one adsorbed Na atom on the bare (101̄0) surface of GaN | r²SCAN+rVV10 | nearest N neighbor distance at the minimum-energy binding site 2.35 Å | perpendicular height over the clean surface's highest atom, in the most favorable site 1.81 Å | Bader charge q in the most favorable site 0.86 e | magnitude of the adatom's Hirshfeld magnetic moment (spin only) at the lowest-energy site 0.13 Bohr magnetons